r2SCAN gives LiAuAl (space group P63/mmc) a net magnetic moment μ of 0.00 μB/atom.
r2SCAN+rVV10 gives Pb₂(I₂)(CO₃)₂ (space group P2₁/c) a net magnetic moment μ of 0.00 μB/atom.
r2SCAN gives Cs₂PoSeS (space group C2/m) a net magnetic moment μ of 0.00 μB/atom.
r2SCAN+rVV10 predicts that K₂AuP (space group Cmcm) has a net magnetic moment μ of 0.00 μB/atom.
r2SCAN+rVV10 gives TaO₂(OH) (space group Cc) a net magnetic moment μ of 0.00 μB/atom.
r2SCAN predicts that ZrRhP (space group Pnma) has a net magnetic moment μ of 0.00 μB/atom.
r2SCAN gives TiNb2Sn (space group P42/mmc) a net magnetic moment μ of 0.32 μB/atom.
r2SCAN predicts that Cu₃Ga₄AsSe₆ (space group R3) has a net magnetic moment μ of 0.00 μB/atom.